[r2SCAN+DMFT at 600 K] rhombohedral Li1 Mo1 N2 (R3m): magnetic-ion share of the DMFT DOS at the gap edge where that share is smaller (0 if gapless or if a wide band sets the gap) = 0.00 %
[PBEsol+DMFT at 600 K with a fixed double counting] rhombohedral Ni1 Rh2 V1 (R-3m): magnetic-ion share of the DMFT DOS at the gap edge where that share is smaller (0 if gapless or if a wide band sets the gap) = 0.00 %